Simulation summary

Compound & Space group & Case & Method & Highest principal lattice thermal conductivity (LTC) at 300 K from an r2SCAN phonon BTE calculation [W/mK] & Lattice contribution to the thermal conductivity at 300 K (directional average, single isotope per element, r2SCAN + BTE) [W/mK] & 4-phonon to total scattering rate ratio for heat-carrying modes (phonon BTE, r2SCAN, 300 K) [%] & Λ at κ$_{cum}$/κ$_L$ = 0.5 (r2SCAN phonon BTE, 300 K) [nm] \\
\hline
Ba3TeO6 & P21/c & temperature: 300 & r2SCAN meta-GGA & 0.72 & 0.66 & 21 & 1.0 \\